Calculated properties

- Ti10Ga3Sb3 (space group P-62m): r²SCAN shortest Ti–Ti distance 2.55 Å, nearest-neighbour bond length d(Ti–Ga) 2.65 Å, nearest-neighbour bond length d(Ti–Sb) 2.71 Å
- NdCoB₅O₁₀ (space group P2₁/c): r2SCAN+U nearest-neighbour bond length d(B–O) 1.34 Å, nearest-neighbour bond length d(Co–O) 2.07 Å, nearest-neighbour bond length d(Nd–O) 2.35 Å